First-principles data

An ultrathin sheet of Sn4SSe7 was studied in SCAN+rVV10 (remark: doubtful), where its EA equals 5.3 eV.